Pd2ZrO6 (space group P-31m) by r²SCAN+rVV10 => formation energy -1.55 eV per atom